First-principles data

rhodium adatom on iridium (100) by r2SCAN+rVV10 => distance to the nearest Ir atom (at its lowest site) 2.56 Å, height above the clean surface's outermost atom (at its lowest site) 1.71 Å, Bader charge (at its lowest site) 0.07 e, magnitude of its Hirshfeld spin moment (at its lowest site) 0.00 μB